Calculated properties

formula & space group & case & functional & E$_{surf}$ [J m⁻²] \\
\hline
RuSn2 & I4/mcm & (100) surface, 9.5 Å film & PET-MAD-S 1.6 (machine-learned potential) & 1.12 \\